Computed values

At the Boltzmann equation in r2SCAN level, ScAl3O6 [R3] (temperature: 300, grain: 20) shows a r2SCAN BTE lattice thermal conductivity at 300 K, averaged over x, y and z of 15.00 W m-1 K-1, a lattice thermal conductivity along the least conductive direction at 300 K (BTE, r2SCAN) of 14.84 W m-1 K-1, a highest-to-lowest directional ratio of lattice thermal conductivity κ_l at 300 K obtained by solving the BTE with r2SCAN force constants of 1.02, a mean relative phonon linewidth at 300 K (BTE, r2SCAN) of 1.20 %, a relative coherence contribution to the lattice thermal conductivity at 300 K (BTE, r2SCAN) of 3.00 % and an average lattice thermal conductivity at 300 K for a grain size of 20 nm (r2SCAN) of 5.4 W m-1 K-1.
According to DFT (PBEsol), C1 S1 Y3 [C2/m, no. 12] has an atomic volume of 21.7 A^3/atom.
At the hybrid DFT (HSE06) level, Hf2 K1 S6 Sb1 [C2/m, no. 12] shows a computed energy band gap of 2.38 eV.
At the DFT (r2SCAN) level, Cu3 Ga1 Zn2 [P3m1, no. 156] shows a ΔH_f of -0.11 eV atom⁻¹.
According to r2SCAN with the coupling to phonons, N8 Nb1 Zr6 [Fm-3m, no. 225] has an electronic heat capacity coefficient γ_el (r2SCAN functional) of 20.72 mJ/(mol K²).
According to r2SCAN+rVV10, rock-salt magnesium selenide [Fm-3m, no. 225] has an atomic volume of 20.2 A^3/atom.
At the DFT (r2SCAN) level, Ba1 Bi4 O15 Sn4 [Cmc2₁, no. 36] shows a shear modulus G of 56 GPa and an E of 139 GPa.
At the r2SCAN+rVV10 level, nevskite (BiSe) [P-3m1] shows a ΔH_f of -0.36 eV atom⁻¹. Experiment gives it a formation enthalpy of -46.1 kJ/mol (298.15 K).
According to ensemble Monte Carlo (on r2SCAN's valleys corrected by HSE06), AgCuIn2S4 [R3m] (remark: with imaginary phonons left out, with the atoms held under strain, still rising where the simulation ends) has a maximum electron drift velocity of 0.97 10⁷ cm/s.
According to strained cells' levels (r2SCAN, without spin-orbit coupling), Sb₂Te₃ (diantimony tritelluride) [P-3m1, no. 164] (temperature: 600, bands: hse06, carriers: holes, doping: 19) has a deformation potential constant for holes of 6.2 eV.
According to r2SCAN+rVV10, KAsSeS [Cc] has a ΔH_f of -0.74 eV atom⁻¹.
At the DFT (r2SCAN) level, Pd5AgHg2 [I4/mmm] shows a mass density of 13.17 g/cm^3, an E_compound − E_competing phases of 18 meV/atom, an E_coh per atom of 3.20 eV atom⁻¹ and a DOS at the Fermi level of 0.57 per eV per atom.
At the r2SCAN+rVV10 level, Ge4 S6 Th1 [P-1, no. 2] shows a bulk modulus B_0 of 20 GPa.
According to DFT (r2SCAN), Rb3NaEr2(IO3)F9 [R3m] has a mass density of 4.74 g/cm^3 and an E_compound − E_competing phases of 63 meV/atom.
According to DFT (r2SCAN), Ga2 La1 O6 Y1 [Pmn2₁, no. 31] has a ΔH_f of -2.97 eV atom⁻¹.
At the DFT (r2SCAN) level, the (010) surface of MoIr2 [Pmmn] shows a vacuum work function of 4.83 eV.
At the r2SCAN+rVV10 level, Ho₂Te₃ (diholmium tritelluride) [Fddd, no. 70] (remark: 4f levels left out) shows a computed Kane energy at the minimum direct band gap of 0.00 eV.
At the DFT (r2SCAN) level, Bi1 O4 Zr1 [P-1, no. 2] shows a magnetization M of 0.00 μ_B/atom.
At the HSE06, on the structure from r2SCAN+U, of the electrons alone, at long wavelengths level, La2NiO4 [P42/ncm] shows an index of refraction of 2.145 and a birefringence δ of 0.072.
At the an optimally tuned hybrid (PBE-based, with a spin-orbit correction) level, Li1 Rh1 Sn1 Zr1 [F-43m, no. 216] shows an offset of the lowest direct gap above the band gap, calculated with the optimally tuned hybrid of 0.54 eV.
According to DFT (PBEsol), Li6Al2Si [P-3m1] has a magnetization M of 0.00 μ_B/atom.
At the DFT (r2SCAN) level, LiNbWO6 [R3] (remark: without LO-TO splitting) shows an ω_max(Γ) of 977 cm⁻¹.
According to DFT (r2SCAN), C3 Mo1 Zr2 [P6₃/mmc, no. 194] has a computed energy band gap of 0.00 eV.
According to r2SCANh, Ag1 Au1 Na2 S2 [C2/m, no. 12] has a ΔH_f of -0.75 eV atom⁻¹.
According to DD-r2SCANH with spin-orbit coupling, Al2 Ge1 Se4 [C2, no. 5] has a lowest direct band-to-band transition energy minus band gap in DD-r2SCANH of 0.38 eV.
At the DFT (r2SCAN) level, ScS [P-6m2] shows a shear modulus G of 61 GPa and an E of 154 GPa.
At the hybrid DFT (HSE06) level, Cs2CdGeTe4 [Fddd] shows a computed min. direct gap of 1.62 eV and a computed fundamental gap including spin–orbit effects of 1.39 eV.
According to hybrid DFT (HSE06), Hf4 O27 Ta6 Zr2 [Amm2, no. 38] has a computed min. direct gap of 4.58 eV, a mass density of 7.36 g/cm^3 and an E_compound − E_competing phases of 13 meV/atom.
According to r2SCAN, from the optical spectrum, Ba2 Bi2 Ga1 P2 [Cccm, no. 66] has a conduction-electron plasma energy of 4.70 eV.
At the DFT (r2SCAN) level, a (10-1)-oriented surface of Mg2 O6 Sb1 Y1 [C2/m, no. 12] shows a γ_surf of 1.20 J/m^2.
At the DFT (r2SCAN) level, a (100)-oriented surface of B20 Th3 Y5 [P1, no. 1] shows a γ_surf of 1.98 J/m^2.
According to DFT (r2SCAN), WS₂ (tungsten(IV) sulfide) [P-62c, no. 190] has a computed Kane energy at the minimum direct band gap of 0.00 eV.